Simulation summary

DFT (r2SCAN) run on HfTaBC (Cmcm) finished: net magnetic moment = 0.0 μB/atom
r2SCAN+rVV10 run on Tl3SbO (Cm) finished: net magnetic moment = 0.0 μB/atom
r2SCAN+U+rVV10 run on V2O5 (P4_2/m, no. 84) finished: net magnetic moment = 0.0 μB/atom
r2SCAN+rVV10 run on Ti2Te3S (P-3m1, no. 164) finished: net magnetic moment = 0.0 μB/atom
DFT (r2SCAN) run on Sr8Hf3Ge5O24 (I41/a) finished: net magnetic moment = 0.0 μB/atom
r2SCAN+rVV10 run on SbAs2I9 (P1, no. 1) finished: net magnetic moment = 0.0 μB/atom
DFT (r2SCAN) run on La2O3 (P-4m2, no. 115) finished: net magnetic moment = 0.0 μB/atom
DFT (r2SCAN) run on W5As (P4/nmm) finished: net magnetic moment = 0.0 μB/atom
DFT (r2SCAN) run on orthorhombic W2C finished: net magnetic moment = 0.0 μB/atom
r2SCAN+rVV10 run on NiPS3 (C2/m, no. 12) finished: net magnetic moment = 0.0 μB/atom
r2SCAN+rVV10 run on CsSn9Se12S6 (P-3m1, no. 164) finished: net magnetic moment = 0.0 μB/atom
r2SCAN+D4 run on Li2H3IO6 (Cm, no. 8) finished: net magnetic moment = 0.0 μB/atom
r2SCAN0 run on Zr2O(AsO4)2 (Cmce, no. 64) finished: net magnetic moment = 0.0 μB/atom
DFT (r2SCAN) run on NiIn3 (Cm, no. 8) finished: net magnetic moment = 0.0 μB/atom
r2SCAN+rVV10 run on KLiTa2W16Se6S30 (P-3m1) finished: net magnetic moment = 0.0 μB/atom
DFT (r2SCAN) run on RbWF6 (R-3, no. 148) (remark: the magnetic order is undecided) finished: net magnetic moment = 0.1 μB/atom
DFT (r2SCAN) run on Y4CoIr3Al4 (Pm, no. 6) finished: net magnetic moment = 0.0 μB/atom
DFT (r2SCAN) run on Hf2Ta2O9 (Ima2, no. 46) finished: net magnetic moment = 0.0 μB/atom
DFT (r2SCAN) run on Ca2NiCu2 (Immm) finished: net magnetic moment = 0.0 μB/atom
DFT (r2SCAN) run on KTa11B4Bi2 (Pmmm, no. 47) finished: net magnetic moment = 0.0 μB/atom
DFT (r2SCAN) run on CsRbSn2P2 (P21/m) finished: net magnetic moment = 0.0 μB/atom
DFT (r2SCAN) run on Mg8Ag7Bi (P4/mmm) finished: net magnetic moment = 0.0 μB/atom
r2SCANh run on Cs2Pd3Se4 (Fmmm) finished: net magnetic moment = 0.0 μB/atom
r2SCAN+rVV10 run on orthorhombic Ag2SO4 finished: net magnetic moment = 0.0 μB/atom